DFT results

formula; space group; method; Kurtz–Perry effective second-harmonic generation coefficient d_KP [pm/V]; maximum second-order NLO coefficient d for co-polarized fundamental and SH waves [pm/V]; Miller's delta [pm/V]
BaLaGaO4; P2_12_12_1, no. 19; r2SCAN; 0.61; 0.83; 0.022
Cu2MgSiSe2S2; C2, no. 5; r2SCAN; 4.38; 6.66; 0.025
Ge2O3(SO4); Pmn2_1, no. 31; r2SCAN; 0.78; 1.13; 0.199
AgAlTeSe; I2_12_12_1, no. 24; r2SCAN; 18.0; 24.6; 0.088
silica; C222, no. 21; r2SCAN; 0.03; 0.04; 0.034
niobium titanium phosphate; R3c, no. 161; r2SCAN; 0.34; 0.75; 0.021
holmium aluminum borate; R32, no. 155; r2SCAN; 1.22; 1.77; 0.136
AgB3O5; Pna21; r2SCAN; 1.09; 1.87; 0.093
BiAlTeO6; P312, no. 149; r2SCAN; 2.31; 3.34; 0.057
Al4B6O15; R3, no. 146; r2SCAN; 0.83; 1.20; 0.210
Ga5P3Se3; Pmm2, no. 25; r2SCAN; 37.1; 52.7; 0.100
SrScSi4N7; P6_3mc, no. 186; r2SCAN; 2.43; 4.18; 0.041